Computed values

PET-MAD-S 1.6 (machine-learned potential) gives AlB3N2P2 [#25] a polycrystalline shear modulus in the Voigt-Reuss-Hill approximation of 69.58 GPa, an aggregate Young's modulus Y (VRH) of 178.4 GPa, a Poisson's ratio from the Hill-averaged bulk and shear moduli of 0.282, a longitudinal wave velocity of the polycrystalline aggregate of 9.311 km/s, a polycrystalline transverse sound velocity of 5.128 km/s and a θD from the mean sound velocity of 749.2 K.
DFT (PBEsol) predicts that Ga2In4As3Sb3 [P3m1] has a polycrystalline shear modulus in the Voigt-Reuss-Hill approximation of 24.91 GPa, an aggregate Young's modulus Y (VRH) of 64.00 GPa, an elastic stiffness c11 of 85.00 GPa, an elastic stiffness c12 of 30.92 GPa, an elastic stiffness c13 of 28.69 GPa and an elastic stiffness c33 of 100.2 GPa.
SevenNet-l3i5 (machine-learned potential) predicts that NiPdSi [#129] has a polycrystalline shear modulus in the Voigt-Reuss-Hill approximation of 44.86 GPa, an aggregate Young's modulus Y (VRH) of 125.3 GPa, an elastic stiffness c11 of 240.1 GPa, an elastic stiffness c12 of 179.2 GPa, an elastic stiffness c13 of 169.0 GPa and an elastic stiffness c33 of 313.8 GPa.
MACE-MPA-0 (machine-learned potential) gives Ge7Si2C3 [Cm] a polycrystalline shear modulus in the Voigt-Reuss-Hill approximation of 44.44 GPa, an aggregate Young's modulus Y (VRH) of 120.1 GPa, a Poisson's ratio from the Hill-averaged bulk and shear moduli of 0.351, an estimated Vickers hardness (empirical correlation) of 6.711 GPa, a longitudinal wave velocity of the polycrystalline aggregate of 6.165 km/s and a polycrystalline transverse sound velocity of 2.952 km/s.
PET-MAD-S 1.6+D3(BJ) (machine-learned potential) predicts that ordered Cs1.5K0.5PdH2 [#38] (keeping the Cs3RbPd2H4 lattice) has a polycrystalline shear modulus in the Voigt-Reuss-Hill approximation of 6.40 GPa, an aggregate Young's modulus Y (VRH) of 16.78 GPa, a Poisson's ratio from the Hill-averaged bulk and shear moduli of 0.310, a longitudinal wave velocity of the polycrystalline aggregate of 2.307 km/s, a polycrystalline transverse sound velocity of 1.211 km/s and a θD from the mean sound velocity of 138.1 K.
EAM (force field) gives Pd5Co3 [#123] a polycrystalline shear modulus in the Voigt-Reuss-Hill approximation of 61.90 GPa, an aggregate Young's modulus Y (VRH) of 168.1 GPa, an elastic stiffness c11 of 295.6 GPa, an elastic stiffness c12 of 123.1 GPa, an elastic stiffness c13 of 174.9 GPa and an elastic stiffness c33 of 235.0 GPa.
PET-OMat-S (machine-learned potential) predicts that Al5Cu2Ag2Ir [#8] has a polycrystalline shear modulus in the Voigt-Reuss-Hill approximation of 46.35 GPa, an aggregate Young's modulus Y (VRH) of 121.0 GPa, a Poisson's ratio from the Hill-averaged bulk and shear moduli of 0.305, a longitudinal wave velocity of the polycrystalline aggregate of 4.851 km/s, a polycrystalline transverse sound velocity of 2.569 km/s and a θD from the mean sound velocity of 340.4 K.
PET-MAD-S 1.6 (machine-learned potential) gives Lu6Te2S [#12] a polycrystalline shear modulus in the Voigt-Reuss-Hill approximation of 35.23 GPa, an aggregate Young's modulus Y (VRH) of 88.73 GPa, a Poisson's ratio from the Hill-averaged bulk and shear moduli of 0.259, a longitudinal wave velocity of the polycrystalline aggregate of 3.460 km/s, a polycrystalline transverse sound velocity of 1.973 km/s and a θD from the mean sound velocity of 216.9 K.